First-principles data

| formula | space group | case | theory | remark | γ_surf [J/m^2] |
|---|---|---|---|---|---|
| (010)-oriented Ni5Si surface | Cmmm, no. 65 | 5.1-Å-thick slab | LDA+SOC | doubtful: it includes the strain energy of another functional's geometry | 2.78 |